DFT results

Task: estimate the transition-state theory on optB88-vdW//r2SCAN+rVV10 result for tricarbonyl(2,3-dimethylbutadiene)ruthenium adsorbed on a full inhibitor layer of bis(dimethylamino)dimethylsilane (bound by SiMe2(NMe2)2 + H* → SiC4H12N* + C2H7N; 2.1 per nm²) on amorphous SiO2 film surface with an areal OH density of 4.1/nm² (supercell area of 1.45 nm²) (remark: not checked against measurements; one patch of a glass that a learned potential made; the slab has a lower form; with estimated vibrations).
Answer: molecular desorption activation energy from the local Arrhenius slope at 250 °C 0.91 eV, log10 of the rate constant for non-dissociative desorption in s⁻¹ at 150 °C 7.6, log10 of the rate constant for non-dissociative desorption in s⁻¹ at 250 °C 9.7 and log10 of the rate constant for non-dissociative desorption in s⁻¹ at 350 °C 11.1